Within r2SCAN meta-GGA, the Mo/B/Mo sandwich with bcc (110) leads and an B coverage of 7.1 atoms/nm² (listed from the bottom up, close-packed rows parallel) (remark: an idealized interface) is found to have a Bader net charge per nm² of interface, B of -5.0 e/nm².